Computed values

| formula | space group | system | functional | remark | result |
|---|---|---|---|---|---|
| cubic iridium | Fm-3m | freestanding 1.09-nm-thick (110)-oriented thin film, 8 atomic layers, with 9.5 F atoms/nm² adsorbed in an ordered layer on the top face | RPBE on rescaled r2SCAN geometries | this method missed its lab check on elements' work functions | work function Φ averaged over both faces 6.04 eV |
| adlayer of atomic Si on Si-terminated MnP-type RhSi(011) (axes b < a < c) | - | 1.58 nm² cell | rev-vdW-DF2 | - | electron work function at a surface coverage of 0.6 nm⁻² 4.81 eV; mean Bader partial charge summed over each adsorbate, at 0.6 adsorbates per square nanometer 0.33 e; electron work function at a surface coverage of 2.5 nm⁻² 4.70 eV; mean Bader partial charge summed over each adsorbate, at 2.5 adsorbates per square nanometer 0.32 e; electron work function at a surface coverage of 7.6 nm⁻² 4.80 eV; mean Bader partial charge summed over each adsorbate, at 7.6 adsorbates per square nanometer 0.20 e |
| CH3O-covered Mo(321) | - | 1.11 nm² cell | rev-vdW-DF2 | the surface itself rearranges; a forced packing, past saturation | electron work function at a surface coverage of 16.2 nm⁻² 3.15 eV; mean Bader partial charge summed over each adsorbate, at 16.2 adsorbates per square nanometer -0.60 e |
| pseudomorphic Pd/Pt(100) | - | 3 monolayers | r2SCAN+rVV10 | - | work function Φ 5.14 eV; shortest distance between the first layer and substrate Pt atoms 2.76 angstrom; Bader charge per atom in the first layer 0.07 e; layer-resolved Hirshfeld spin moment per atom of the top layer, absolute value 0.28 μ_B; top-layer d-band centroid relative to the Fermi energy -1.75 eV |
| cubic platinum | Fm-3m | freestanding 0.78-nm-thick (100)-oriented thin film, 4 atomic layers | RPBE on rescaled PBEsol geometries | this method missed its lab check on elements' work functions | work function 5.48 eV |
| orthorhombic titanium disilicide | Fddd | freestanding [010]-oriented nanowire, 0.44 nm in diameter,, with a the shortest axis and c the longest, 9 atoms per repeat, as Ti3Si6 | RPBE on rescaled r2SCAN geometries | this method missed its lab check on elements' work functions; partly reconstructed from the ideal cut; counted from a Fermi level inside its gap | work function 4.26 eV |
| layer of adsorbed C5H5 on the Al/Ir-terminated IrAl(110) slab | - | 1.02 nm² cell | rev-vdW-DF2 | a forced packing, past saturation | electron work function at a surface coverage of 4.9 nm⁻² 4.21 eV; mean Bader partial charge summed over each adsorbate, at 4.9 adsorbates per square nanometer -0.35 e |
| cubic rhodium | Fm-3m | freestanding 1.76-nm-thick (111)-oriented thin film, 8 atomic layers | PBEsol on rescaled r2SCAN geometries | this method missed its lab check on elements' work functions; the relaxation wasn't fully converged | work function 5.29 eV |
| adlayer of NiCp on Al/Ni-terminated NiAl(110) | - | 1.64 nm² cell | rev-vdW-DF2 | - | electron work function at a surface coverage of 4.3 nm⁻² 4.12 eV; mean Bader partial charge summed over each adsorbate, at 4.3 adsorbates per square nanometer -0.60 e |
| OH* on Ni/Si-terminated NiSi(111) | - | 1.16 nm² cell | rev-vdW-DF2 | the surface itself rearranges; may be far too high, as forms that rebuild the surface were set aside | electron work function at a surface coverage of 13.8 nm⁻² 4.66 eV; mean Bader partial charge summed over each adsorbate, at 13.8 adsorbates per square nanometer -0.80 e; electron work function at a surface coverage of 14.7 nm⁻² 4.46 eV; mean Bader partial charge summed over each adsorbate, at 14.7 adsorbates per square nanometer -0.80 e |
| hexagonal osmium | P63/mmc | freestanding [0001]-oriented nanowire, 0.46 nm in diameter,, 5 atoms per repeat | DFT-r2SCAN | this method missed its lab check on elements' work functions; the relaxation wasn't fully converged; magnetic here, unlike the bulk, perhaps spuriously | work function 4.49 eV |
| CH3-covered W(110) | - | 1.14 nm² cell | rev-vdW-DF2 | - | electron work function at a surface coverage of 7.0 nm⁻² 3.59 eV; mean Bader partial charge summed over each adsorbate, at 7.0 adsorbates per square nanometer -0.51 e; electron work function at a surface coverage of 8.8 nm⁻² 3.75 eV; mean Bader partial charge summed over each adsorbate, at 8.8 adsorbates per square nanometer -0.48 e; electron work function at a surface coverage of 10.5 nm⁻² 3.97 eV; mean Bader partial charge summed over each adsorbate, at 10.5 adsorbates per square nanometer -0.47 e |